DFT results

Q: What does BEEF-vdW give for cubic CdClF (space group P2₁3, cubic)?
A: The ρ_calc is 4.84 g/cm³.

Q: What does r2SCAN+U give for cubic Rb₂CeF₆ (space group Fm-3m, cubic)?
A: The ρ_calc is 3.84 g/cm³ and the decomposition energy ΔE_d (compound minus competing phases) is 137 meV per atom.

Q: What does r2SCAN+rVV10 give for tetragonal calcium perchlorate (space group I-4m2, tetragonal)?
A: The ρ_calc is 2.72 g/cm³ and the cohesive energy per atom is 3.24 eV per atom.
In the lab, Ca(ClO4)2 (Pbca) shows a density of 2.65 g/cm³ (298 K).

Task: estimate the r2SCAN result for Ba2ZnO3 (space group Cmcm).
Answer: ρ_calc 6.38 g/cm³, decomposition energy ΔE_d (compound minus competing phases) 188 meV per atom and cohesive energy per atom 4.61 eV per atom

Q: What does r2SCAN+U give for monoclinic NaLaNiWO₆ (space group P2₁/m, monoclinic)?
A: The ρ_calc is 6.97 g/cm³.

Q: What does r2SCANh give for cubic Na₂MnIn (space group F-43m, cubic)?
A: The ρ_calc is 3.83 g/cm³.

Task: estimate the r2SCAN+U result for monoclinic KMnFeF₇ (space group C2/c, monoclinic).
Answer: ρ_calc 3.15 g/cm³ and decomposition energy ΔE_d (compound minus competing phases) 52 meV per atom

Task: estimate the PBE result for LiSbO3 (space group C2/m).
Answer: ρ_calc 4.83 g/cm³, decomposition energy ΔE_d (compound minus competing phases) -58 meV per atom and cohesive energy per atom 4.39 eV per atom

Task: estimate the r2SCAN result for monoclinic SrRhF₇ (space group P2₁, monoclinic).
Answer: ρ_calc 3.91 g/cm³, decomposition energy ΔE_d (compound minus competing phases) 17 meV per atom and cohesive energy per atom 3.96 eV per atom

Q: What does r2SCAN give for tetragonal HfNi₄Be₄ (space group P4₂/nmc, tetragonal)?
A: The ρ_calc is 7.85 g/cm³, the decomposition energy ΔE_d (compound minus competing phases) is 178 meV per atom, the cohesive energy per atom is 4.74 eV per atom and the total DOS at the Fermi energy is 0.50 per eV per atom.

Q: What does r2SCAN+rVV10 give for monoclinic ordered Ca₂Mg₀.₅Cd₀.₅Sb₂ (space group Cm, monoclinic)?
A: The ρ_calc is 4.42 g/cm³, the decomposition energy ΔE_d (compound minus competing phases) is 1 meV per atom and the cohesive energy per atom is 3.33 eV per atom.

Q: What does PBEsol give for tetragonal CsIr₂P₂ (space group I4/mmm, tetragonal)?
A: The ρ_calc is 8.84 g/cm³ and the total DOS at the Fermi energy is 0.23 per eV per atom.